First-principles data

## TiO2 in the anatase structure, space group I41/amd, zero stress
r2SCAN+rVV10 results
remark: not checked against measurements
mean distance between titanium and its coordinating neighbours: 1.945 Å
CN_eff(Ti): 6

## a shorted capacitor of polar (Pca21) Hf0.5Zr0.5O2 (001) between W(110) electrodes, 8 cation planes thick, ordered alloy, bcc W strained to fit the film, abrupt single-domain model, polarization counted from cubic fluorite, with W in place of all the outermost cations and 1 O added for each outermost cation at its top interface, polarized away from the top interface
TASK on r2SCAN+rVV10 geometries results
remark: not checked against measurements; the film became distorted at an interface
electric field in the film perpendicular to the interfaces (positive in the polarisation direction): -2.0 MV/cm

## gas-phase ion-pair formation e⁻ + AlH2(OSiMe3) → AlH(OSiMe3)⁺ (rearranged) + H⁻ + e⁻
B2GP-PLYP-D3(BJ)//ωB97X-D3(BJ) results
remark: not checked against measurements
E_th (thermochemical, 0 K): 9.48 eV

## regular Si-O bond near the interface of HfO2/SiO2 on Si0.75Ge0.25(001) strained to Si, 0.5 Å into the amorphous SiO2 from interface 1, the upper (001) face of Si0.75Ge0.25 against SiO2, total charge 0, reaction: Si-O + NH3 → Si-NH2 + H-O
r2SCAN + harmonic transition-state theory results
remark: one path at one site in one model; the products have a lower arrangement; only H's modes are counted; no tunnelling; not checked against measurements
reverse-rate isotope ratio, H over D, at T = 125 °C: 3.0
reverse-rate isotope ratio, H over D, at T = 400 °C: 2.2

## scandium and fluorine co-doped monoclinic ZrO2 (P21/c) with cation-site and anion-site dopant fractions of 12.5% and 6.25% respectively, cell and ions relaxed to zero stress, single Zr28Sc4O60F4 SQS cell
r2SCAN+rVV10 results
remark: not checked against measurements
energy difference from the polar Pca2_1 phase, E − E(Pca2_1): -31.8 meV per formula unit

## dissociation of adsorbed cyclo[CH(SiH)CHCHCHCH] into cyclo[CH(Si)CHCHCHCH]* and H* on Co/Si-terminated CoSi(100)
r2SCAN+rVV10//rev-vdW-DF2 results
remark: the same calculation in rev-vdW-DF2 missed its lab check; the slab's lower magnetic state isn't used
reaction barrier measured from the adsorbed reactant: 0.42 eV

## NiAs-type CuSn
HSE06 results
remark: not checked against measurements
A_FS (sum of spin-up and spin-down): 33.5 Å⁻²
mean Fermi velocity v_F: 14.6 ×10⁵ m/s
electronic density of states at the Fermi energy, N(E_F): 0.274 states/(eV atom)

## methylated amorphous SiO2 (a model of SiOCH), with 2.8 Si-CH3 and 1.4 OH per nm², reaction [C2H3O2]* + Ru(acac)3 → acac* + [C2H3O2]Ru(acac)2 (Ru(acac)3 = tris(acetylacetonato)ruthenium) at a full inhibitor layer of acetic acid (bound by AcOH + OH* → C2H3O2* + H2O; 0.7 per nm²), 1.45 nm² cell
optB88-vdW//r2SCAN+rVV10 results
remark: not checked against measurements; a higher saddle may lie on the way; an unconfirmed saddle; one patch of a glass that a learned potential made; the slab may have a lower form
ΔE‡ relative to the separated reactants: 1.07 eV

## gas-phase ion-pair formation e⁻ + Sn(allyl)Cl3 → Sn(allyl)Cl2⁺ (rearranged) + Cl⁻ + e⁻
B2GP-PLYP-D3(BJ)//ωB97X-D3(BJ) results
remark: not checked against measurements
E_th (thermochemical, 0 K): 7.15 eV

## SiHCl3 adsorbed on Si-terminated HfSi(210) (axes b < c < a)
detailed balance with unit sticking on RPBE//rev-vdW-DF2 results
remark: the same calculation in rev-vdW-DF2 missed its lab check on binding energies; some starts fell apart, so it may be short-lived
log10 k_des (s⁻¹) at 200 °C: 11.5
log10 k_des (s⁻¹) at 300 °C: 12.4
log10 k_des (s⁻¹) at 400 °C: 12.9

## α-Al2O3, F_O-H_i pair, charge +1, spin 1/2, about C1 symmetry, nucleus: O with 4 Al at 1.86 to 1.99 Å and 1 H at 1.99 Å, 1.99 Å from the atom with the most spin
r2SCAN on HSE06 geometries results
remark: this charge is never the stable one
e²qQ/h for ¹⁷O: 2.26 MHz
N↑ − N↓ in the atom's Voronoi cell: 0.072 electrons

## unsupported 7-cation-layer ZrO2 (110) slab cleaved from the cubic Fm-3m phase, bare slab, symmetry preserved
LDA on r2SCAN+rVV10 geometries results
remark: not checked against measurements
E_rel of the parent crystal (reference: bulk monoclinic P21/c): 94.9 meV per cation

## Rh(111) + 1.0 Br nm⁻² (terrace), etch step *Rh + *Br → RhBr(g) (the Rh is an adatom, and takes Br from the terrace), surface unit cell of 0.99 nm²
transition-state theory on r2SCAN+rVV10 results
remark: not checked against measurements; r2SCAN+rVV10's magnetism here may be an artefact; the products lie above the transition state
lg k from the beginning of the path, k in s⁻¹, at 25 °C: 9.4
lg k from the beginning of the path, k in s⁻¹, at 250 °C: 10.8
lg k from the beginning of the path, k in s⁻¹, at 600 °C: 11.5

## a-In–Ga–Zn–O with cation ratio In:Ga:Zn = 4:1:1, In atom (bonded to 5 O; 3.27 Å from the defect) at an O vacancy holding two H (charge 0; as two H on metals; the missing O was bonded to 4 In; nearest metals In at 2.2 Å, In at 2.2 Å, In at 2.2 Å, In at 2.3 Å and In at 3.7 Å)
HSE06 on r2SCAN geometries results
remark: such values missed their lab check, which had only other elements; a learned potential made the glass; includes a lasting rearrangement of the glass
nuclear quadrupole interaction constant C_Q(¹¹⁵In): 234 MHz

## BN (space group F-43m, No. 216), C_i, +1 charge state with 1 unpaired e⁻
HSE06 results
remark: from a small supercell, whose images affect the defect strongly
on-site force constant of C along the softest direction: 19.6 eV/Å²
intermediate principal on-site spring constant k_mid of carbon: 41.4 eV/Å²
on-site spring constant k_max of carbon in the direction of greatest stiffness: 91.2 eV/Å²

## gas-phase dissociative electron attachment e⁻ + AsEt3 → AsEt2⁻ + C2H5
B2GP-PLYP-D3(BJ)//ωB97X-D3(BJ) results
remark: not checked against measurements
E_th (thermochemical, 0 K): 1.83 eV

## one fluorine atom incorporated on the molybdenum sublattice of tetragonal MoSi2 at 1.1 Å below the silicon-terminated (112) face, off-site relaxation of F
RPBE on rescaled rev-vdW-DF2 geometries results
remark: the same calculation in rev-vdW-DF2 missed its lab check on pure metals; metastable, as the impurity lies over 1 eV lower away from the site
reaction energy for substituting F for Mo, consuming HF(g) and yielding ½ H2(g) and Mo(s): 2.93 eV
solute segregation energy (zero at the corresponding site 5.0 Å deep, negative where this site is more stable): -1.68 eV

## silicon atom replacing selenium in a free-standing 2H-MoSe2 monolayer
dielectric-dependent range-separated hybrid r2SCAN results
favoured charge state q for E_F in the middle of the gap: 0.00 e
upper end of the range of stable charges: 1 e
most negative thermodynamically stable charge: -1 e

## Mo(C6H6)(CO)2(a) → Mo(C6H6)(CO)(a) + CO(a) on the molybdenum (110) surface
harmonic transition-state theory on RPBE//rev-vdW-DF2 results
remark: the saddle has no imaginary mode on a rigid slab; the barrier may be too low, as DFT didn't follow the whole path
log10 k_fwd (s⁻¹) at 200 °C: 6.9
log10 k_fwd (s⁻¹) at 300 °C: 8.0
log10 k_fwd (s⁻¹) at 400 °C: 8.7

## the gas-phase dissociative ionization e⁻ + GeH2(OH) → GeH(OH)⁺ + H + 2 e⁻
PBE0-D3(BJ)//ωB97X-D3(BJ) results
remark: not checked against measurements
E_th (thermochemical, 0 K): 10.75 eV

## reaction Mn(OAc)(g) + e⁻ → Mn⁺(g) + OAc(g) + 2e⁻
r2SCAN-D4//ωB97X-D3(BJ) results
remark: not checked against measurements
E_th (thermochemical, 0 K): 10.88 eV

## Mg-doped tetragonal (P42/nmc) HfO2 with Mg on 3.12% of cation sites and compensating vacancies on 1.56% of O sites, in-plane cell vectors of the polar phase's (111) plane scaled by -2% biaxial strain, own orientation of lowest energy, one special quasi-random Hf31MgO63 cell
r2SCAN results
remark: the same calculation in r2SCAN+rVV10 missed its lab check; the tetragonal cell is distorted, and is tetragonal only on average; linear only in small fields
orientationally averaged static dielectric constant, clamped cell: 38.3
out-of-plane static dielectric constant (constant strain, fourfold axis ~55° from the surface normal): 34.9
smallest principal component of the clamped static dielectric tensor: 18.2
median principal value of the static relative permittivity tensor, constant strain: 41.9
ε_max^S (static, largest principal value): 54.7

## tetragonal-phase (P4mm) KNbO3(001) with RuO2-terminated SrRuO3(001) top and bottom contacts shorted together, 17 cation planes thick, ending in KO, cubic perovskite SrRuO3 strained to fit the film, abrupt single-domain model, planes counted from the interface that the polarization points away from
r2SCAN+rVV10 results
remark: not checked against measurements
layer-resolved density of states at E_F for cation layer 13: 1.7e-05 per eV per cation
layer-resolved density of states at E_F for cation layer 14: 0.0024 per eV per cation
layer-resolved density of states at E_F for cation layer 15: 0.00090 per eV per cation
layer-resolved density of states at E_F for cation layer 16: 0.038 per eV per cation
layer-resolved density of states at E_F for cation layer 17: 0.017 per eV per cation

## a-In–Ga–Zn–O with cation ratio In:Ga:Zn = 5:1:3, Ga atom (bonded to 4 O at 1.83 to 1.86 Å), defect-free quenched configuration #2
HSE06 on r2SCAN geometries results
remark: such values missed their lab check; a learned potential made the glass
⁷¹Ga QCC (C_Q): 10.9 MHz

## amorphous In-Ga-Zn oxide (In:Ga:Zn = 2:1:3), Zn atom (bonded to 4 O; to 3 O without the defect; 2.67 Å from the defect) at interstitial H (charge +1; as a hydroxyl; nearest metals Zn at 2.3 Å, Zn at 2.3 Å, Zn at 2.7 Å, Zn at 2.7 Å and Ga at 2.8 Å)
r2SCAN results
remark: such values missed their lab check; a learned potential made the glass
QCC C_Q for Zn-67: 35.7 MHz
asymmetry η_Q of the quadrupole coupling tensor: 0.72

## amorphous In-Ga-Zn oxide (In:Ga:Zn = 3:2:1), O atom (bonded to 3 In and 1 Ga; 2.55 Å from the defect) at an O vacancy holding two H (charge +2; as one H on metal and a hydroxyl; the missing O was bonded to 2 In, 1 Ga and 1 Zn; nearest metals Ga at 1.9 Å, Zn at 2.4 Å, In at 2.7 Å, In at 3.0 Å and In at 3.7 Å)
HSE06 on r2SCAN geometries results
remark: such values missed their lab check; a learned potential made the glass
¹⁷O quadrupole coupling C_Q (eQV_zz/h): 2.41 MHz

## NH2/H-terminated AlN(10-10) (one NH2 on each surface Al, one H on each surface N), band of the Al-N stretch of NH2 bonded to Al and Mo (mixed with the rock of NH2 bonded to Al and Mo; wag of NH2 bonded to Al; one mode per cell) at the reacting site after the step N-H* + MoO2Cl2 → N-MoO2Cl* + HCl, 0.9 nm² supercell
PBEsol results
remark: the product may have lower forms
average length of the bonds undergoing the stretching vibration: 1.911 Å

## a-In–Ga–Zn–O with cation ratio In:Ga:Zn = 1:1:4, Zn atom (bonded to 4 O at 1.93 to 2.00 Å), defect-free quenched configuration #4
HSE06 on r2SCAN geometries results
remark: such values missed their lab check; a learned potential made the glass; the sign means little, as η is near 1
QCC C_Q for Zn-67: 9.8 MHz

## *CH3CH(CH3)NH2 → *CH3CH(CH3)NH + *H on CoSi2(111) (Si-terminated)
harmonic transition-state theory on rev-vdW-DF2 results
remark: this method missed its lab check on barriers
log10 k_fwd (s⁻¹) at 200 °C: 5.4
log10 k_fwd (s⁻¹) at 300 °C: 6.7
log10 k_fwd (s⁻¹) at 400 °C: 7.7
log10(k_rev/s⁻¹) at 300 °C, per site at unit coverages: 3.7
log10 of the reactive sticking probability at 300 °C: -0.3

## amorphous InGaZnO4 (cooled at 270 K/ps), Ga atom (with a share of the trapped electrons; neighbours O at 1.86, 1.93 and 1.97 Å; nearest metal In at 2.60 Å; 2.41 Å from the defect) at an O vacancy holding one H (charge -1; as H on metal; the missing O was bonded to 1 In, 1 Ga and 2 Zn; nearest metals Ga at 1.9 Å, Zn at 2.1 Å, In at 2.3 Å, Ga at 2.4 Å and Zn at 2.5 Å)
r2SCAN ΔSCF results
remark: not checked against measurements; a learned potential made the glass; metals trap two of the electrons, and in HSE06 such forms are almost never as stable as charge +1; without the cell's charged background, about 0.2 eV higher per unit of positive charge
Ga 2p binding energy relative to the average for gallium in the defect-free film: -0.74 eV

## surface-bound CH2CNH on aluminum-terminated RuAl(100)
RPBE//rev-vdW-DF2 results
remark: the same calculation in rev-vdW-DF2 missed its lab check
E_ads (negative if bound): -1.77 eV
energy of formation from CH4(g), NH3(g) and H2(g): 2.66 eV

## Ni2Si (space group Pnma), randomly placed interstitial O atoms, 3.1 per 100 lattice sites
PBEsol results
electronic density of states at the Fermi energy, N(E_F): 0.42 states/(eV atom)